When NaCP (No. 8) (at 0.5 GPa) is calculated with r²SCAN, the electron effective mass is 0.60 m₀.
We ran GGA-PBEsol on AgK$_2$Cs$_3$Sb$_2$ (No. 166) and found that its electron effective mass is 0.18 m₀.
We ran HSE06 on PdKCsSe$_2$ (No. 44) and found that its electron effective mass is 0.66 m₀.
When TaRb$_3$SeTe$_3$ (No. 8) (Cm order with 47% unlike pairs) is calculated with GGA-PBEsol, the electron effective mass is 0.97 m₀.
When CsS$_3$ (No. 2) is calculated with EV93, the electron effective mass is 2.66 m₀.
We ran rVV10 on C2H10N2O5 (P21212) and found that its electron effective mass is 1.77 m₀.
We ran PBEsol+D3 on C$_6$H$_6$Te$_6$ (No. 14) and found that its electron effective mass is 1.95 m₀.
When GaS (No. 166) (+2.4% uniaxial strain along [11-20]) is calculated with LDA, the electron effective mass is 0.34 m₀.
We ran TASK on C14H8N2 (P21) (at 1.5 GPa) (remark: doubtful: this method may have relaxed the cell to another structure than the given one) and found that its electron effective mass is 2.38 m₀.
We ran SCAN on MgCd$_3$Se$_4$ (No. 160) and found that its electron effective mass is 0.12 m₀.
When ZnN$_6$ (No. 5) (+2.4% biaxial strain in the (010) plane, other dimensions held) is calculated with HSE06 (remark: doubtful), the electron effective mass is 1.57 m₀.
We ran HSE06 on InAl5PAs5 (P3m1) and found that its electron effective mass is 0.42 m₀.
When Ga$_2$Zn$_3$CdAg$_2$S$_8$ (No. 1) (at 6 GPa) is calculated with LDA, the electron effective mass is 0.16 m₀.
When CaCuAuGeS4 (C2) is calculated with HSE06, the electron effective mass is 0.84 m₀.
We ran MS2 on BaC$_2$ (No. 12) and found that its electron effective mass is 0.57 m₀.
We ran GGA-PBEsol on AlInGe$_2$O$_7$ (No. 12) and found that its electron effective mass is 0.30 m₀.
When ZrSn$_2$SSe$_5$ (No. 156) is calculated with rev-vdW-DF2, the electron effective mass is 0.41 m₀.
When rutile SnO2 (P42/mnm) is calculated with GGA-PBEsol, the electron effective mass is 0.18 m₀. As measured, it has an electron mass of 0.3 m_e (density-of-states).
We ran r²SCAN on CoVSi (No. 216) and found that its electron effective mass is 0.38 m₀.
We ran LDA on CTe$_2$ (No. 60) (+1.6% biaxial strain in the (001) plane, other dimensions held) and found that its electron effective mass is 0.72 m₀.
When Cd3HgTe4 (Fmm2) (-0.75% uniaxial strain along [110]) is calculated with HSE06, the electron effective mass is 0.08 m₀.
We ran AM05 on Mn$_4$Si$_7$ (No. 116) (+1.6% uniaxial strain along [001], other dimensions held) (remark: doubtful) and found that its electron effective mass is 5.13 m₀.
We ran r²SCAN+D3(BJ) on C$_{16}$H$_2$Br$_2$F$_{10}$N$_4$ (No. 2) (at 4 GPa) (remark: doubtful) and found that its electron effective mass is 3.69 m₀.
When SrAg2SiTe3Se (P1) is calculated with HSE12, the electron effective mass is 0.34 m₀.